DFT results

compound & symmetry & system & functional & remark & result & experiment \\
\hline
Co3Si & Pm-3m & - & r2SCAN & - & density of states within about 0.2 eV of the Fermi level 0.796 states/eV per atom; mean Fermi velocity 3.421 10⁵ m/s; spin polarisation near the Fermi level -44.31 %; largest spin moment on one atom 1.580 μB & - \\
rhombohedral NiAuSn₆(101̄0) slab & R3̄ & 3.7 Å thin film & HSE06 & - & calculated band gap 0.00 eV & - \\
monoclinic VMoO₅ & Cm & - & r2SCAN & - & calculated band gap 0.00 eV & VMoO5 (P4/n): optical gap = 0.9 eV (direct allowed plot, lower of two edges, photoacoustic spectroscopy) \\
tetragonal FePt₂Au & P4/mmm & - & PBEsol & - & lowest optical phonon at the zone centre (negative if imaginary) 72.70 cm⁻¹ & - \\
BaRuPtO6 & P312 & (11-20) surface, 7.9 Å film & r2SCAN+rVV10 & - & magnetic moment 0.22 μB/atom & - \\
tetragonal Ta₆PdRhPt₄ & I4/mmm & - & PBEsol & - & density of states within about 0.4 eV of the Fermi level 0.622 states/eV per atom; shear modulus (Hill average) 117.7 GPa; Young's modulus (Hill average) 307.4 GPa; highest zone-centre vibration of the computed cell 221.8 cm⁻¹; energy of mixing from Ta3RhPt2 and Ta3PdPt2 in the P4/mmm structure -0.831 meV/atom; Poisson's ratio (Hill average) 0.305 & - \\
monoclinic CdZn₅SSe₅ & Cm & neutral V_Zn (site 2 of 5), 36-atom simulation cell & PBEsol & doubtful & net spin moment of the cell 0.244 μB; largest spin moment on one atom 0.043 μB & - \\
In4Al4As5PSb2 & P1 & - & HSE06 & - & electron effective mass 0.10 m_e & - \\